LC-ωPBE-D3(BJ)/SMD//B3LYP-D4 gives the aqueous cleavage of the Si-O bond of SiF3-OSi(OH)3 (a cluster model of SiO2) by HF with H3O⁺ (3 further explicit waters, etchant at 1 mol/L, its parts already together, associative path) (remark: this method missed its lab check) a reactant-complex free energy at 25 °C, referenced to the free reactants of 24.3 kJ mol⁻¹, an activation free energy from the separated reactants to the first transition state (Si–F bond formation) at 25 °C of 40.1 kJ mol⁻¹, a G$_{rel}$ of the 1st intermediate (adduct, T = 25 °C, referenced to separated reactants) of 20.5 kJ mol⁻¹, a Gibbs free energy of TS2 (Si–O bond formation) relative to the separated reactants at 25 °C of 44.4 kJ mol⁻¹, a ΔG(separated reactants → adduct Int2) at 25 °C of 28.1 kJ mol⁻¹ and a Gibbs free energy change at 25 °C from the isolated reactants to the third transition state (transfer of hydrogen) of 30.0 kJ mol⁻¹. ωB97M-V/C-PCM//B3LYP-D4 gives HF$_{2}$⁻-induced Si–Si bond breaking in water at a SiHF-Si edge position of the H-passivated Si10 cage mimicking Si(100) (3 extra explicit H2O, [etchant] = 1 M, associative pathway) (remark: this method missed its lab check) a reactant-complex free energy at 25 °C, referenced to the free reactants of 22.7 kJ mol⁻¹, a ΔG(INT) vs. separated reactants (adduct, 25 °C) of 11.9 kJ mol⁻¹, a Gibbs energy of the second transition state relative to the separated reactants (Si-F forms, Si-Si breaks and 2 H transfers, 25 °C) of 65.8 kJ/mol and a Gibbs energy ΔG of the post-reactive complex relative to the reactants at infinite separation (25 °C) of -90.8 kJ mol⁻¹. ωB97M-V/C-PCM//B3LYP-D4 gives Ta-O bond breaking by HF(aq) plus H$_{3}$O⁺(aq) in Ta$_{2}$O$_{5}$ modeled as a TaO(OH)$_{2}$-OTaO(OH)$_{2}$ cluster (reactants plus 3 explicit H2O, preformed etchant complex conc. 1 M, incoming group attaches to the metal first) (remark: this method missed its lab check; includes the metal's uptake of water; the metal may hold too few waters; forms with a further bridge, which can be much lower, were left out) a reactant-complex free energy at 25 °C, referenced to the free reactants of -122.8 kJ mol⁻¹, an activation free energy from the separated reactants to the first transition state (Ta–F bond formation) at 25 °C of -118.0 kJ mol⁻¹, a ΔG for forming the first intermediate, with the bond unbroken and a new non-water ligand on the metal, from the separate reactants at 25 °C of -213.7 kJ mol⁻¹, a Gibbs free energy of TS2 (2 H transfers) relative to the separated reactants at 25 °C of -159.0 kJ mol⁻¹, a free energy of intermediate 2, with the bond unbroken and a new non-aqua ligand on the metal centre, relative to the isolated reactants at 25 °C of -182.5 kJ mol⁻¹ and a free energy of the third transition state (Ta-O bond breaking) with respect to the isolated reactants at 25 °C of -124.1 kJ mol⁻¹. r²SCAN-D4/SMD//B3LYP-D4 gives aqueous-phase rupture of the Sn–O linkage by HCl in a tin-oxo photoresist modeled as the cluster Sn(OH)$_{3}$-OSn(OH)$_{2}$CH$_{3}$ (reactants plus 3 explicit H2O, preformed etchant complex conc. 1 M, incoming group attaches to the metal first) (remark: this method missed its lab check; includes the metal's uptake of water; the metal may hold too few waters; forms with a further bridge, which can be much lower, were left out) a reactant-complex free energy at 25 °C, referenced to the free reactants of -57.7 kJ mol⁻¹, an activation free energy from the separated reactants to the first transition state (Sn–Cl bond formation) at 25 °C of -41.4 kJ mol⁻¹, a G(intermediate) − G(separated reactants) at 25 °C (bond intact, new non-aqua ligand on the metal) of -93.3 kJ mol⁻¹, a Gibbs free energy change ΔG on going from the separated reactants to the second TS (Sn–O scission) at 25 °C of -62.5 kJ mol⁻¹ and a Gibbs energy ΔG of the post-reactive complex relative to the reactants at infinite separation (25 °C) of -84.8 kJ mol⁻¹. r²SCAN-D4/SMD//B3LYP-D4 gives the zirconium silicate model compound Si(OH)$_{3}$-OZr(OH)$_{3}$ undergoing Si–O cleavage by HF$_{2}$⁻ in aqueous medium (3 extra explicit H2O, [etchant] = 1 M, associative pathway) (remark: this method missed its lab check; includes the metal's uptake of water; the metal may hold too few waters; forms with a further bridge, which can be much lower, were left out) a reactant-complex free energy at 25 °C, referenced to the free reactants of -55.7 kJ mol⁻¹, an activation free energy from the separated reactants to the first transition state (Si–F bond formation) at 25 °C of -18.3 kJ mol⁻¹, a G$_{rel}$ of the 1st intermediate (adduct, T = 25 °C, referenced to separated reactants) of -25.5 kJ mol⁻¹, a G(TS2) − G(separated reactants) for H transfer at 25 °C of -8.7 kJ mol⁻¹, a ΔG(separated reactants → adduct Int2) at 25 °C of -24.4 kJ mol⁻¹ and a free energy of the third transition state (Si-O bond breaking) with respect to the isolated reactants at 25 °C of -24.0 kJ mol⁻¹. r²SCAN-D4/SMD//B3LYP-D4 predicts that the scission of the Si-N bond of SiF$_{3}$-N(SiH$_{3}$)$_{2}$ (a Si3N4 model cluster) by NH$_{2}$O⁻ in aqueous solution (3 extra explicit H2O, [etchant] = 1 M, associative pathway) (remark: this method missed its lab check) has a reactant-complex free energy at 25 °C, referenced to the free reactants of 283.9 kJ mol⁻¹, a G$_{rel}$ of the 1st intermediate (adduct, T = 25 °C, referenced to separated reactants) of -25.4 kJ mol⁻¹, a Gibbs free energy of TS2 (Si–O bond formation with H transfer) relative to the separated reactants at 25 °C of -15.0 kJ mol⁻¹, a ΔG(separated reactants → adduct Int2) at 25 °C of -68.2 kJ mol⁻¹, a free energy of the third transition state (Si-N bond breaking) with respect to the isolated reactants at 25 °C of -45.3 kJ mol⁻¹ and a free energy of adduct intermediate IM3 with respect to the isolated reactants at 25 °C of -84.6 kJ mol⁻¹. DLPNO-CCSD(T)/CBS//B3LYP-D4 plus ωB97M-V/SMD solvation predicts that Si nitride Si-N scission by H$_{3}$PO$_{4}$ (Si(NH$_{2}$)$_{2}$(OH)-NHSiH$_{3}$ cluster, aqueous phase) (3 extra explicit H2O, [etchant] = 1 M, associative pathway) (remark: this method missed its lab check) has a reactant-complex free energy at 25 °C, referenced to the free reactants of -7.3 kJ mol⁻¹, a Gibbs free energy of the first transition state (Si-O bond formation and 3 H transfers) relative to the separated reactants at 25 °C of 18.1 kJ mol⁻¹, a G$_{rel}$ of the 1st intermediate (adduct, T = 25 °C, referenced to separated reactants) of -34.3 kJ mol⁻¹, a G(TS2) − G(separated reactants) for H transfer at 25 °C of 7.1 kJ mol⁻¹, a ΔG(separated reactants → adduct Int2) at 25 °C of -38.9 kJ mol⁻¹ and a free energy of the third transition state (Si-N bond breaking) with respect to the isolated reactants at 25 °C of -16.7 kJ mol⁻¹. r²SCAN-D4/SMD//B3LYP-D4 gives the aqueous cleavage of the Si-O bond of Si(OH)2-O in the ring Si(OH)2O(Si(OH)2O) (a cluster model of strained SiO2) by H3PO4 (3 further explicit waters, etchant at 1 mol/L, associative path) (remark: this method missed its lab check) a reactant-complex free energy at 25 °C, referenced to the free reactants of 4.5 kJ mol⁻¹, a G$_{rel}$ of the 1st intermediate (adduct, T = 25 °C, referenced to separated reactants) of -8.1 kJ mol⁻¹, a G(TS2) − G(separated reactants) for H transfer at 25 °C of -4.8 kJ mol⁻¹, a ΔG(separated reactants → adduct Int2) at 25 °C of 1.5 kJ mol⁻¹, a ΔG(separated reactants → TS3, 25 °C) for Si–O cleavage coupled with 3 H transfers of 1.9 kJ mol⁻¹ and a Gibbs energy ΔG of the post-reactive complex relative to the reactants at infinite separation (25 °C) of -80.1 kJ mol⁻¹. LC-ωPBE-D3(BJ)/SMD//B3LYP-D4 predicts that the aqueous cleavage of the As-O bond of As(OH)2-OAs(OH)2 (a cluster model of the native oxide of a III-V compound of As) by H2O2 (keeping its O-O bond) (direct mechanism with no adduct intermediate, 3 additional explicit waters, etchant concentration 1 mol/L) (remark: this method missed its lab check) has a reactant-complex free energy at 25 °C, referenced to the free reactants of 20.5 kJ mol⁻¹, a Gibbs energy of the transition state relative to the separated reactants (As-O forms, As-O breaks and H transfer, 25 °C) of 89.3 kJ/mol and a Gibbs energy ΔG of the post-reactive complex relative to the reactants at infinite separation (25 °C) of 29.5 kJ mol⁻¹. DLPNO-CCSD(T)/CBS//B3LYP-D4 plus ωB97M-V/SMD solvation predicts that Si–F hydrolysis of Si(OH)$_{3}$-F (aqueous, NH$_{3}$-assisted) (3 extra explicit H2O, [etchant] = 1 M, associative pathway) (remark: this method missed its lab check) has a reactant-complex free energy at 25 °C, referenced to the free reactants of 18.8 kJ mol⁻¹, an activation free energy from the separated reactants to the first transition state (Si–O bond formation) at 25 °C of 42.6 kJ mol⁻¹, a G$_{rel}$ of the 1st intermediate (adduct, T = 25 °C, referenced to separated reactants) of 32.0 kJ mol⁻¹, a G(TS2) − G(separated reactants) for H transfer at 25 °C of 37.5 kJ mol⁻¹, a ΔG(separated reactants → adduct Int2) at 25 °C of 18.0 kJ mol⁻¹ and a free energy of the third transition state (Si-F bond breaking) with respect to the isolated reactants at 25 °C of 43.3 kJ mol⁻¹. r²SCAN-D4/SMD//B3LYP-D4 gives the reaction of the HF$_{2}$⁻ anion with GeF$_{3}$–OGe(OH)$_{3}$ (model compound for GeO$_{2}$) that cleaves the Ge–O linkage in water (3 extra explicit H2O, [etchant] = 1 M, associative pathway) (remark: this method missed its lab check) a reactant-complex free energy at 25 °C, referenced to the free reactants of 4.2 kJ mol⁻¹, a G$_{rel}$ of the 1st intermediate (adduct, T = 25 °C, referenced to separated reactants) of -68.2 kJ mol⁻¹, a Gibbs free energy of TS2 (Ge–O bond formation) relative to the separated reactants at 25 °C of -61.3 kJ mol⁻¹, a ΔG(separated reactants → adduct Int2) at 25 °C of -96.5 kJ mol⁻¹, a ΔG(separated reactants → TS3, 25 °C) for Ge–O cleavage coupled with 3 H transfers of -58.1 kJ mol⁻¹ and a Gibbs energy ΔG of the post-reactive complex relative to the reactants at infinite separation (25 °C) of -111.5 kJ mol⁻¹. LC-ωPBE-D3(BJ)/SMD//B3LYP-D4 predicts that the aqueous cleavage of the Si-O bond of Si(CH3)3-OSiH3 (a cluster model of a low-k organosilicate) by NH2OH (by its O) (3 extra explicit H2O, [etchant] = 1 M, associative pathway) (remark: this method missed its lab check) has a reactant-complex free energy at 25 °C, referenced to the free reactants of 30.3 kJ mol⁻¹, an activation free energy from the separated reactants to the first transition state (Si–O bond formation) at 25 °C of 91.9 kJ mol⁻¹, a ΔG(INT) vs. separated reactants (adduct, 25 °C) of 87.1 kJ mol⁻¹, a Gibbs free energy change ΔG on going from the separated reactants to the second TS (Si–O scission) at 25 °C of 110.5 kJ mol⁻¹ and a Gibbs energy ΔG of the post-reactive complex relative to the reactants at infinite separation (25 °C) of 47.0 kJ mol⁻¹. ωB97M-V/SMD//B3LYP-D4 gives Si–O bond cleavage in SiF$_{3}$-OB(OH)$_{2}$ (a borosilicate glass cluster model) by OH⁻ in aqueous solution (3 extra explicit H2O, [etchant] = 1 M, associative pathway) (remark: this method missed its lab check) a reactant-complex free energy at 25 °C, referenced to the free reactants of -20.1 kJ mol⁻¹, a Gibbs free energy of the first transition state (Si-O bond formation and H transfer) relative to the separated reactants at 25 °C of -4.4 kJ mol⁻¹, a G$_{rel}$ of the 1st intermediate (adduct, T = 25 °C, referenced to separated reactants) of -87.4 kJ mol⁻¹, a Gibbs free energy of TS2 (Si–O bond formation) relative to the separated reactants at 25 °C of -52.4 kJ mol⁻¹, a ΔG(separated reactants → adduct Int2) at 25 °C of -64.4 kJ mol⁻¹ and a ΔG(separated reactants → TS3, 25 °C) for Si–O cleavage coupled with 3 H transfers of -23.3 kJ mol⁻¹. ωB97M-V/SMD//B3LYP-D4 gives Si–Si bond rupture in aqueous medium with OH⁻ as the etching species (silicon represented by the cluster SiH$_{2}$(OH)–Si(SiH$_{3}$)$_{3}$) (3 extra explicit H2O, [etchant] = 1 M, associative pathway) (remark: this method missed its lab check) a reactant-complex free energy at 25 °C, referenced to the free reactants of -18.7 kJ mol⁻¹, an activation free energy from the separated reactants to the first transition state (Si–O bond formation) at 25 °C of 40.4 kJ mol⁻¹, a G$_{rel}$ of the 1st intermediate (adduct, T = 25 °C, referenced to separated reactants) of -2.4 kJ mol⁻¹, a second-intermediate free energy referenced to the free reactants (bond broken, entering group bonded to the centre, 25 °C) of -47.8 kJ mol⁻¹, a Gibbs free energy change at 25 °C from the isolated reactants to the third transition state (transfer of hydrogen) of -22.7 kJ mol⁻¹ and a Gibbs energy ΔG of the post-reactive complex relative to the reactants at infinite separation (25 °C) of -94.8 kJ mol⁻¹. ωB97M-V/SMD//B3LYP-D4 gives the reaction of the OH⁻ anion with Ti(OH)$_{2}$F–OTi(OH)$_{3}$ (model compound for TiO$_{2}$) that cleaves the Ti–O linkage in water (hydrolysis reaction, 3 additional explicit waters, etchant concentration 1 mol/L) (remark: this method missed its lab check; includes the metal's uptake of water; the metal may hold too few waters; forms with a further bridge, which can be much lower, were left out) a reactant-complex free energy at 25 °C, referenced to the free reactants of -52.9 kJ mol⁻¹, a G(TS) − ΣG(isolated reactants) for Ti–O bond cleavage at 25 °C of -11.9 kJ mol⁻¹ and a Gibbs energy ΔG of the post-reactive complex relative to the reactants at infinite separation (25 °C) of -23.2 kJ mol⁻¹. PBE0-D3(BJ)/SMD//B3LYP-D4 predicts that the aqueous oxidation of the Si-H bond of SiH(SiH3)2-H (a cluster model of silicon) by H2O2 with NH3 (stepwise oxidation by 1 molar preassociated etchant with 3 added explicit waters) (remark: this method missed its lab check) has a reactant-complex free energy at 25 °C, referenced to the free reactants of 25.8 kJ mol⁻¹, an activation free energy from the separated reactants to the first transition state (Si–O bond formation) at 25 °C of 60.9 kJ mol⁻¹, a ΔG(INT) vs. separated reactants (adduct, 25 °C) of 57.4 kJ mol⁻¹, a Gibbs free energy of TS2 (H–O bond formation, Si–H and O–O bond cleavage) relative to the separated reactants at 25 °C of 96.0 kJ mol⁻¹ and a Gibbs energy ΔG of the post-reactive complex relative to the reactants at infinite separation (25 °C) of -381.6 kJ mol⁻¹. PBE0-D3(BJ)/SMD//B3LYP-D4 predicts that aq. H$_{2}$O$_{2}$ oxidation of GeH(GeH$_{3}$)(SiH$_{3}$)-SiH$_{3}$ (Ge-Si bond, SiGe cluster model) (3 additional explicit water molecules, 1 M etchant, stepwise oxidation) (remark: this method missed its lab check) has a reactant-complex free energy at 25 °C, referenced to the free reactants of 28.3 kJ mol⁻¹, a G(intermediate) − G(separated reactants) at 25 °C (bond cleaved, no new bond in its place) of 96.6 kJ mol⁻¹, a Gibbs energy of the second transition state relative to the separated reactants (Ge-O forms and O-O breaks, 25 °C) of 124.6 kJ/mol and a Gibbs energy ΔG of the post-reactive complex relative to the reactants at infinite separation (25 °C) of -371.0 kJ mol⁻¹. PBE0-D3(BJ)/SMD//B3LYP-D4 predicts that the scission of the Si-N bond of Si(NH$_{2}$)(OH)$_{2}$-NHSiH$_{3}$ (a Si3N4 model cluster) by HF$_{2}$⁻ in aqueous solution (3 extra explicit H2O, [etchant] = 1 M, associative pathway) (remark: this method missed its lab check) has a reactant-complex free energy at 25 °C, referenced to the free reactants of 0.2 kJ mol⁻¹, an activation free energy from the separated reactants to the first transition state (Si–F bond formation) at 25 °C of 34.1 kJ mol⁻¹, a G$_{rel}$ of the 1st intermediate (adduct, T = 25 °C, referenced to separated reactants) of -27.0 kJ mol⁻¹, a ΔG(separated reactants → adduct Int2) at 25 °C of 26.6 kJ mol⁻¹, a free energy of adduct intermediate IM3 with respect to the isolated reactants at 25 °C of 8.9 kJ mol⁻¹ and a ΔG‡ of TS4 (Si–N bond scission) measured from the separated reactants at 25 °C of 20.3 kJ mol⁻¹. ωB97M-V/SMD//B3LYP-D4 predicts that cleavage of the Si–O bond in Si(CH$_{3}$)$_{2}$(OH)-OSiH$_{3}$, a molecular model of low-k organosilicate glass, by the F⁻ ion in water (3 extra explicit H2O, [etchant] = 1 M, associative pathway) (remark: this method missed its lab check) has a reactant-complex free energy at 25 °C, referenced to the free reactants of 27.1 kJ mol⁻¹, an activation free energy from the separated reactants to the first transition state (Si–F bond formation) at 25 °C of 66.9 kJ mol⁻¹, a ΔG(INT) vs. separated reactants (adduct, 25 °C) of 62.4 kJ mol⁻¹, a Gibbs free energy change ΔG on going from the separated reactants to the second TS (Si–O scission) at 25 °C of 77.4 kJ mol⁻¹ and a Gibbs energy ΔG of the post-reactive complex relative to the reactants at infinite separation (25 °C) of 39.0 kJ mol⁻¹. LC-ωPBE-D3(BJ)/SMD//B3LYP-D4 predicts that F⁻-mediated splitting of Sn(OH)$_{3}$-OSn(OH)$_{3}$ (SnO$_{2}$ model cluster) at its Sn–O bond under aqueous conditions (no further explicit waters, etchant at 1 mol/L, a path on which the metal first binds the new group) (remark: this method missed its lab check; includes the metal's uptake of water; the metal may hold too few waters; with so few waters the separated reactants lie too high, so the etchant seems too reactive; forms with a further bridge, which can be much lower, were left out) has a reactant-complex free energy at 25 °C, referenced to the free reactants of -43.7 kJ mol⁻¹, a G(intermediate) − G(separated reactants) at 25 °C (bond intact, new non-aqua ligand on the metal) of -109.4 kJ mol⁻¹, a Gibbs free energy change ΔG on going from the separated reactants to the second TS (Sn–O scission) at 25 °C of 2.3 kJ mol⁻¹ and a Gibbs energy ΔG of the post-reactive complex relative to the reactants at infinite separation (25 °C) of -6.0 kJ mol⁻¹. LC-ωPBE-D3(BJ)/SMD//B3LYP-D4 gives Si(GeH$_{3}$)(SiH$_{3}$)(OH)-H + H2O (aqueous Si-H cleavage, SiGe cluster model) (model with 3 extra explicit waters, reacting directly in pure water without forming an adduct) (remark: this method missed its lab check) a reactant-complex free energy at 25 °C, referenced to the free reactants of 12.1 kJ mol⁻¹, a Gibbs free energy of activation for Si–O bond formation, Si–H bond cleavage and 3 H transfers at 25 °C relative to the separated reactants of 107.2 kJ mol⁻¹ and a Gibbs energy ΔG of the post-reactive complex relative to the reactants at infinite separation (25 °C) of -60.1 kJ mol⁻¹. r²SCAN-D4/SMD//B3LYP-D4 gives the aqueous cleavage of the Si-H bond of Si(NH2)3-H (a cluster model of hydrogen-rich nitride or polysilazane) by OH⁻ (3 extra explicit H2O, [etchant] = 1 M, associative pathway) (remark: this method missed its lab check) a reactant-complex free energy at 25 °C, referenced to the free reactants of 25.8 kJ mol⁻¹, a Gibbs free energy of the first transition state (Si-O bond formation and H transfer) relative to the separated reactants at 25 °C of 55.2 kJ mol⁻¹, a G$_{rel}$ of the 1st intermediate (adduct, T = 25 °C, referenced to separated reactants) of 24.0 kJ mol⁻¹, a Gibbs free energy change ΔG on going from the separated reactants to the second TS (Si–H scission) at 25 °C of 49.4 kJ mol⁻¹, a second-intermediate free energy referenced to the free reactants (bond broken, entering group bonded to the centre, 25 °C) of 8.5 kJ mol⁻¹ and a Gibbs free energy change at 25 °C from the isolated reactants to the third transition state (transfer of hydrogen) of 5.7 kJ mol⁻¹. r²SCAN-D4/SMD//B3LYP-D4 gives the aqueous cleavage of the Ge-O bond of GeF3-OSiH3 (a cluster model of SiGe's oxide) by water (3 further explicit waters, in pure water, associative path) (remark: this method missed its lab check) a reactant-complex free energy at 25 °C, referenced to the free reactants of 21.3 kJ mol⁻¹, a G$_{rel}$ of the 1st intermediate (adduct, T = 25 °C, referenced to separated reactants) of -44.3 kJ mol⁻¹, a Gibbs free energy of TS2 (Ge–O bond formation) relative to the separated reactants at 25 °C of -30.9 kJ mol⁻¹, a ΔG(separated reactants → adduct Int2) at 25 °C of -60.9 kJ mol⁻¹, a ΔG(TS3, 2 H transfers) vs. separated reactants at 25 °C of -39.8 kJ mol⁻¹ and a free energy of adduct intermediate IM3 with respect to the isolated reactants at 25 °C of -42.1 kJ mol⁻¹. ωB97M-V/SMD//B3LYP-D4 gives the aqueous-phase reaction of HF and CH3COOH with the silicon cluster model SiH$_{2}$(SiH$_{3}$)-SiH$_{3}$ that breaks the Si–Si bond (associative reaction path, 1 M etchant as a preformed complex, 3 added explicit waters) (remark: this method missed its lab check) a reactant-complex free energy at 25 °C, referenced to the free reactants of 38.6 kJ mol⁻¹, a ΔG(INT) vs. separated reactants (adduct, 25 °C) of 83.4 kJ mol⁻¹, a ΔG‡ measured from the separated reactants at 25 °C (TS2: Si–Si scission and H transfer) of 102.3 kJ mol⁻¹ and a Gibbs energy ΔG of the post-reactive complex relative to the reactants at infinite separation (25 °C) of -56.4 kJ mol⁻¹. r²SCAN-D4/SMD//B3LYP-D4 predicts that the aqueous cleavage of the Si-N bond of Si(NH2)3-NHSi(OH)3 (a cluster model of silicon nitride) by HF with H3O⁺ (3 further explicit waters, etchant at 1 mol/L, its parts already together, associative path) (remark: this method missed its lab check) has a reactant-complex free energy at 25 °C, referenced to the free reactants of -37.0 kJ mol⁻¹, an activation free energy from the separated reactants to the first transition state (Si–F bond formation) at 25 °C of -26.9 kJ mol⁻¹, a G$_{rel}$ of the 1st intermediate (adduct, T = 25 °C, referenced to separated reactants) of -118.4 kJ mol⁻¹, a Gibbs free energy of TS2 (Si–O bond formation) relative to the separated reactants at 25 °C of -66.4 kJ mol⁻¹, a ΔG(separated reactants → adduct Int2) at 25 °C of -84.0 kJ mol⁻¹ and a free energy of adduct intermediate IM3 with respect to the isolated reactants at 25 °C of -100.6 kJ mol⁻¹. LC-ωPBE-D3(BJ)/SMD//B3LYP-D4 predicts that the combined attack of HF(aq) and H$_{3}$O⁺(aq) that cleaves the Si–N bond in silicon nitride modeled as the cluster Si(NH$_{2}$)(OH)$_{2}$-N(SiH$_{3}$)$_{2}$ (associative reaction path, 1 M etchant as a preformed complex, 3 added explicit waters) (remark: this method missed its lab check) has a reactant-complex free energy at 25 °C, referenced to the free reactants of -13.8 kJ mol⁻¹, a Gibbs free energy of the first transition state (Si-F bond formation and H transfer) relative to the separated reactants at 25 °C of -1.4 kJ mol⁻¹, a G$_{rel}$ of the 1st intermediate (adduct, T = 25 °C, referenced to separated reactants) of -39.5 kJ mol⁻¹, a G(TS2) − G(separated reactants) for H transfer at 25 °C of -16.6 kJ mol⁻¹, a ΔG(separated reactants → adduct Int2) at 25 °C of -48.7 kJ mol⁻¹ and a free energy of the third transition state (Si-N bond breaking) with respect to the isolated reactants at 25 °C of -29.3 kJ mol⁻¹. ωB97M-V/SMD//B3LYP-D4 predicts that HF attack on a VO(OH)$_{2}$-OVO(OH)$_{2}$ cluster representing V$_{2}$O$_{5}$ with V–O bond rupture in aqueous medium (3 additional explicit water molecules, 1 M etchant, pathway in which the metal first binds the incoming group) (remark: this method missed its lab check; includes the metal's uptake of water; the metal may hold too few waters; forms with a further bridge, which can be much lower, were left out) has a reactant-complex free energy at 25 °C, referenced to the free reactants of 35.6 kJ mol⁻¹, an activation free energy from the separated reactants to the first transition state (V–F bond formation) at 25 °C of 38.1 kJ mol⁻¹, a G(intermediate) − G(separated reactants) at 25 °C (bond intact, new non-aqua ligand on the metal) of 2.8 kJ mol⁻¹, a Gibbs free energy change ΔG on going from the separated reactants to the second TS (V–O scission) at 25 °C of 55.9 kJ mol⁻¹ and a Gibbs energy ΔG of the post-reactive complex relative to the reactants at infinite separation (25 °C) of 33.5 kJ mol⁻¹. ωB97M-V/C-PCM//B3LYP-D4 predicts that the aqueous cleavage of the Si-O bond of Si(OSiH3)(OH)2-OSiH3 (a cluster model of SiO2) by F⁻ (3 further explicit waters, etchant at 1 mol/L, associative path) (remark: this method missed its lab check) has a reactant-complex free energy at 25 °C, referenced to the free reactants of 12.3 kJ mol⁻¹, an activation free energy from the separated reactants to the first transition state (Si–F bond formation) at 25 °C of 34.0 kJ mol⁻¹, a ΔG(INT) vs. separated reactants (adduct, 25 °C) of 22.3 kJ mol⁻¹, a Gibbs free energy change ΔG on going from the separated reactants to the second TS (Si–O scission) at 25 °C of 56.3 kJ mol⁻¹ and a Gibbs energy ΔG of the post-reactive complex relative to the reactants at infinite separation (25 °C) of 31.7 kJ mol⁻¹. ωB97M-V/C-PCM//B3LYP-D4 gives the aqueous cleavage of the B-O bond of B(OH)F-OSi(OH)3 (a cluster model of borosilicate glass) by water (3 further explicit waters, in pure water, associative path) (remark: this method missed its lab check) a reactant-complex free energy at 25 °C, referenced to the free reactants of 9.6 kJ mol⁻¹, an activation free energy from the separated reactants to the first transition state (B–O bond formation) at 25 °C of 21.5 kJ mol⁻¹, a G$_{rel}$ of the 1st intermediate (adduct, T = 25 °C, referenced to separated reactants) of 6.4 kJ mol⁻¹, a ΔG(separated reactants → adduct Int2) at 25 °C of 22.0 kJ mol⁻¹, a free energy of adduct intermediate IM3 with respect to the isolated reactants at 25 °C of 24.3 kJ mol⁻¹ and a ΔG‡ of TS4 (B–O bond scission) measured from the separated reactants at 25 °C of 30.1 kJ mol⁻¹. LC-ωPBE-D3(BJ)/SMD//B3LYP-D4 predicts that the aqueous cleavage of the Si-O bond of SiF3-OSO2OH (a cluster model of SiO2 in sulfuric acid) by water (associative mechanism, in pure water, 3 extra water molecules treated explicitly) (remark: this method missed its lab check) has a reactant-complex free energy at 25 °C, referenced to the free reactants of -55.1 kJ mol⁻¹, an activation free energy from the separated reactants to the first transition state (Si–O bond formation) at 25 °C of -43.4 kJ mol⁻¹, a G$_{rel}$ of the 1st intermediate (adduct, T = 25 °C, referenced to separated reactants) of -62.1 kJ mol⁻¹, a G(TS2) − G(separated reactants) for H transfer at 25 °C of -49.8 kJ mol⁻¹, a ΔG(separated reactants → adduct Int2) at 25 °C of -76.7 kJ mol⁻¹ and a free energy of the third transition state (Si-O bond breaking) with respect to the isolated reactants at 25 °C of -57.3 kJ mol⁻¹. LC-ωPBE-D3(BJ)/SMD//B3LYP-D4 gives the aqueous cleavage of the Si-H bond of Si(SiH3)3-H (a cluster model of silicon) by HCl (3 further explicit waters, etchant at 1 mol/L, its parts already together, direct path with no adduct) (remark: this method missed its lab check) a reactant-complex free energy at 25 °C, referenced to the free reactants of 28.4 kJ mol⁻¹, a relative Gibbs free energy of the TS for Si–Cl formation, Si–H cleavage and H transfer at 25 °C (separated reactants = 0) of 101.8 kJ mol⁻¹ and a Gibbs energy ΔG of the post-reactive complex relative to the reactants at infinite separation (25 °C) of -7.6 kJ mol⁻¹. ωB97M-V/SMD//B3LYP-D4 gives Si-O scission by NH$_{2}$O⁻(aq) in Si(CH$_{3}$)$_{3}$-OSi(OH)$_{3}$ (silylated oxide/low-k cluster model) (3 extra explicit H2O, [etchant] = 1 M, associative pathway) (remark: this method missed its lab check) a reactant-complex free energy at 25 °C, referenced to the free reactants of -25.3 kJ mol⁻¹, an activation free energy from the separated reactants to the first transition state (Si–O bond formation) at 25 °C of 65.5 kJ mol⁻¹, a ΔG(INT) vs. separated reactants (adduct, 25 °C) of 40.4 kJ mol⁻¹, a Gibbs free energy change ΔG on going from the separated reactants to the second TS (Si–O scission) at 25 °C of 54.9 kJ mol⁻¹ and a Gibbs energy ΔG of the post-reactive complex relative to the reactants at infinite separation (25 °C) of 9.1 kJ mol⁻¹.